Calculations on the (010) surface of La6GeSe5 [C2/m] (12.8 Å film) with HSE06 (remark: doubtful: it includes the strain energy of another functional's geometry) yield a surface energy per unit area of 0.81 J m-2. Calculations on tetragonal magnesium silver gallium selenide (Mg$_{2}$AgGaSe$_{4}$) [I$\bar{4}$2m, No. 121] with SOGGA yield a CBM effective mass of 0.13 m0.